DFT results

Task: estimate the HSE06 hybrid DFT result for Ba2MgTeS2 (Pnma, #62).
Answer: calculated min. direct gap 2.47 eV

Task: estimate the the study of a defect (r2SCAN+rVV10, against HSE06's band edges) result for a hydrogen interstitial in W3TeSe5 (Cmc21, #36).
Answer: ΔHf of the defect at EF = E_VBM + Eg/2 in its most favorable growth limit 1.49 eV

Q: What does r2SCAN meta-GGA give for Pd6GaO8 (Fm-3m)?
A: The net magnetization is 0.00 μB/atom.

Task: estimate the r2SCAN meta-GGA result for Be4Si3BC3N (R3m).
Answer: calculated band-gap energy 0.98 eV

Task: estimate the r2SCAN+rVV10 result for Cs3Ga13As10 (R-3, #148).
Answer: compression modulus 55 GPa

Q: What does DFT (PBEsol) give for Na2Ca2(SO4)3 (I213, #199)?
A: The volume is 13.3 Å³/atom.

Task: estimate the r2SCAN meta-GGA result for the (11-20) surface of Ga23Ge2As12P11 (P3m1).
Answer: surface energy σ 0.80 J/m^2

Task: estimate the r2SCAN meta-GGA result for interstitial C in Er2UPt9 (P4/mmm) (remark: 4f moments left out).
Answer: C binding energy (one added atom) -1.25 eV, volume change on inserting one C atom 10.5 Å^3 and M_tot(host cell + one C atom) − M_tot(host cell) 3.54 μB